At the transition-state theory on optB88-vdW//r2SCAN+rVV10 level, the reaction [C4H12NSi]* + Ru(chd)(CO)3 → [C4H12NSi]Ru(chd)(CO)2* + CO (Ru(chd)(CO)3 = tricarbonyl(1,3-cyclohexadiene)ruthenium) at a full inhibitor layer of bis(dimethylamino)dimethylsilane (bound by SiMe2(NMe2)2 + H* → SiC4H12N* + C2H7N; 2.1 per nm²), less one molecule per cell, on a-SiO2 with a surface OH coverage of 4.1 per nm² (in-plane cell area 1.45 nm², pressure of the gas 10 Pa) (remark: not checked against measurements; an unconfirmed saddle; one patch of a glass that a learned potential made; the reference layer relaxed to a lower form; the slab has a lower form; with estimated vibrations) shows a log10 of the rate constant from the adsorbed state in s⁻¹ at 250 °C of -5.0.